First-principles data

Task: estimate the DFT (LDA) result for SbFeO2F2 in C2/c (remark: doubtful).
Answer: me* 5.87 m₀

Task: estimate the DFT-PBE result for Ga1 N3 Sc1 Y1 in No. 12.
Answer: me* 0.40 m₀

Task: estimate the DFT-PBEsol result for Ba1 O6 Sr1 Zr2 in No. 123 (+0.8% [100] uniaxial strain).
Answer: me* 0.49 m₀

Q: What does rev-vdW-DF2 give for alpha-GeSe (-1.5% [001] uniaxial strain)?
A: The me* is 0.23 m₀.

Q: What does DFT-PBE give for O6 Pb1 Sr1 Ti2 in No. 44 (using the BaSrTi₂O₆ cell parameters)?
A: The me* is 0.75 m₀.

Task: estimate the AM05 result for O3 Si1 Zn1 in No. 12 (-0.75% [010] uniaxial strain).
Answer: me* 0.34 m₀

Q: What does DFT-PBEsol give for Al2 Ga1 In1 O6 in No. 146 (biaxially strained by -3.6% in the (0001) plane, cell otherwise fixed)?
A: The me* is 0.35 m₀.

Q: What does PBEsol+D3 give for Li1 Na1 S2 in No. 156 (biaxially strained by +1.5% in the (0001) plane)?
A: The me* is 0.59 m₀.

Task: estimate the DFT-PBE result for Ge5 Si9 in No. 160 (biaxially strained by -1.5% in the (10-10) plane) (remark: doubtful: the gap is so narrow that the bands may be inverted).
Answer: me* 0.29 m₀

Q: What does DFT-PBE give for Ca1 O7 Sr2 Ti2 in No. 107 (biaxially strained by +1.5% in the (100) plane)?
A: The me* is 0.62 m₀.

Q: What does PW91 give for Ba1 C1 Cl1 N1 Te1 in No. 11 (biaxially strained by -2.4% in the (100) plane)?
A: The me* is 1.35 m₀.

Task: estimate the DFT-r2SCAN result for Cl1 Cu3 S3 Te1 in No. 160 (biaxially strained by +2% in the (0001) plane).
Answer: me* 0.36 m₀

Q: What does DFT-PBEsol give for a nanosheet of Br2 Hf1 N2 Zr1 (+1.5% in-plane uniaxial strain perpendicular to the shortest lattice vector)?
A: The me* is 0.62 m₀.

Q: What does DFT-r2SCAN give for Ge1 Na2 O3 in No. 36 (biaxially strained by -1.5% in the (001) plane)?
A: The me* is 0.44 m₀.

Q: What does PW91 give for a sheet of Pb2SSe (remark: doubtful)?
A: The me* is 0.16 m₀.

Task: estimate the DFT-PBEsol result for K1 La1 O6 Sn2 in No. 123.
Answer: me* 0.21 m₀

Task: estimate the DFT-PBEsol result for Cd1 Se1 Te1 Zn1 in No. 160 (under +3.6% shear between [1-100] and [0001]).
Answer: me* 0.07 m₀

Q: What does DFT-PBE give for Bi2 O6 Si1 Zn1 in No. 146?
A: The me* is 0.59 m₀.

Task: estimate the rSCAN result for CaSnO3 in R-3.
Answer: me* 0.39 m₀

Task: estimate the GFN1-xTB (tight binding) result for MoSSe in P-6m2 (+3% uniaxial strain along [11-20], other dimensions held) (remark: doubtful: it relaxed to a cell whose proportions differ from the given one's by over 8%).
Answer: me* 0.81 m₀

Q: What does DFT (LDA) give for ZrGeO4 in P-4m2 (at 12 GPa)?
A: The me* is 0.27 m₀.

Task: estimate the r²SCAN+rVV10 result for Ga1 S1 in No. 186 (under +3.38% shear between [1-100] and [11-20]).
Answer: me* 0.47 m₀

Q: What does revTPSS give for Hf1 O4 Zr1 in No. 115 (at a pressure of 3 GPa)?
A: The me* is 0.82 m₀.

Task: estimate the MS2 result for BN in F-43m (at 6 GPa).
Answer: me* 0.37 m₀

Q: What does DFT-PBE give for Mg1 O5 Zn4 in No. 160?
A: The me* is 0.18 m₀.

Q: What does DFT-PBEsol give for Nb2 O6 Pb1 in No. 146 (remark: doubtful)?
A: The me* is 3.82 m₀.

Task: estimate the DFT-PBEsol result for Ni1 O6 Pb2 W1 in No. 225 (+2% uniaxial deformation along [001], cell otherwise fixed) (remark: doubtful).
Answer: me* 0.72 m₀

Task: estimate the DFT-PBEsol result for 19H-SiC in P3m1 (+0.75% biaxial strain in the (11-20) plane).
Answer: me* 0.41 m₀
Measurements on unstrained SiC (phase not stated) find an electron mass of 0.6 m_e (mean value).

Task: estimate the DFT-PBE result for Cd4 S3 Te1 in No. 215 (+2.4% uniaxial deformation along [111], cell otherwise fixed).
Answer: me* 0.09 m₀

Q: What does DFT-PBEsol give for O8 Si1 Sn3 in No. 148 (biaxially strained by +0.8% in the (0001) plane)?
A: The me* is 0.16 m₀.

Q: What does PBE+SOC give for a sheet of CdZnF4?
A: The me* is 0.56 m₀.

Task: estimate the DFT-PBEsol result for Pb3O4 in P42/mbc (-2% uniaxial strain along [100]).
Answer: me* 0.37 m₀